At the LDA level, a BeGeAs2(11-20) slab (No. 160) (5.7 Å slab) shows a work function Φ of 5.52 eV. At the r²SCAN level, an InBAlAs3(100) slab (No. 44) (9.6 Å slab) shows a work function Φ of 4.65 eV. According to GGA-PBE, an atomically thin sheet of FeSe (iron monoselenide) has a work function Φ of 4.27 eV. According to GGA-PBE, the (001) surface of orthorhombic CoTe2 (Pnnm) (7.8 Å film) has a work function Φ of 4.62 eV. According to LDA, a fluorite-type nickel disilicide(111) slab (9.3 Å slab) has a work function Φ of 4.59 eV. Experimentally, NiSi2 (Fm-3m) has a work function of 5.03 eV. At the GGA-PBE level, a NiCo2Si6(100) slab (No. 71) (3.8 Å slab) shows a work function Φ of 4.70 eV. At the optB86b-vdW level, a (110)-oriented surface of Hf (hafnium metal) (No. 225) (9.4 Å slab) shows a work function Φ of 3.48 eV. Experimentally, Hf (P63/mmc) has a work function of 3.9 eV (commercially pure, 0.2-3% Zr). According to WC, a B20 cobalt monosilicide(001) slab (4.4 Å slab) has a work function Φ of 4.61 eV. Experimentally, CoSi (P213) has a work function of 4.87 eV (polycrystal). According to WC, the (100) surface of AgAl5 (C2/m) (14.0 Å film) has a work function Φ of 3.89 eV. According to GGA-PBEsol, the (11-20) surface of MgCu3 (R-3m) (5.4 Å film) has a work function Φ of 3.83 eV. At the vdW-DF level, a sheet of TiSSe (P3m1) (4 layers) shows a work function Φ of 5.59 eV. According to GGA-PBEsol, an Al2GaSb3(100) slab (No. 44) (6.5 Å slab) has a work function Φ of 4.90 eV. According to PBE+D3(BJ), an Al2Li3(0001) slab (No. 166) (4.7 Å slab) has a work function Φ of 2.79 eV. According to GGA-PBE, a NiCoF4(010) slab (No. 65) (10.0 Å slab) has a work function Φ of 5.92 eV. At the GGA-PBEsol level, a Ti2HfN3(110) slab (No. 139) (6.5 Å slab) shows a work function Φ of 2.65 eV. At the LDA level, the (10-10) surface of AgPd2AuSn2 (P-3m1) (16.1 Å film) (remark: doubtful: the cells may differ in a second way, such as a distortion that only some of them made, so their differences needn't come from the stated change) shows a work function Φ of 4.71 eV. At the GGA-PBEsol level, a rock-salt tin antimonide(110) slab (8.6 Å slab) shows a work function Φ of 4.68 eV. At the r²SCAN level, a (10-10) film of Ta2C (about 8 Å thick, with V for the outermost Ta) (remark: doubtful) shows a work function Φ of 3.44 eV. According to vdW-DF-cx, a NiZrGe2(100) slab (No. 31) (7.8 Å slab) has a work function Φ of 3.90 eV. According to GGA-PBE, a Ni2CoSi6(11-20) slab (No. 164) (5.7 Å slab) has a work function Φ of 4.93 eV. According to r²SCAN, a C49-titanium disilicide(001) slab (8.9 Å slab) has a work function Φ of 4.56 eV. Measurements on TiSi2 (Fddd) find a work function of 3.95 eV. According to GGA-PBE, a (11-20)-oriented surface of BiAs (bismuth arsenide) (No. 160) (4.2 Å slab) has a work function Φ of 4.18 eV. At the GGA-PBE level, the (11-20) surface of γ-MoC (P-6m2) (8.7 Å film) shows a work function Φ of 4.25 eV. Experimentally, MoC (phase not stated) has a work function of 3.8 eV. According to GGA-PBEsol, a ZrCo2Si2(100) slab (No. 139) (3.7 Å slab) has a work function Φ of 4.68 eV.